- TiZn2GeO6 (R3): DFT-PBE V/N 10.5 Å^3/atom